Calculated properties

Task: estimate the HSE03 result for neutral antisite Ga on the Mg sublattice (next to 8 Au, 2 Ga and 4 Mg) in monoclinic GaAu₆Mg₅ in No. 12 (24-atom supercell) (remark: doubtful).
Answer: density of states within about 0.4 eV of the Fermi level 0.286 states/eV per atom

Q: What does hybrid DFT (HSE06) give for triclinic Ta₂Sc₄BC₃ in No. 1?
A: The density of states within about 0.4 eV of the Fermi level is 0.303 states/eV per atom and the energy of mixing from Sc2TaC2 and Sc2TaB2 in the C2/c structure is -5.564 meV/atom.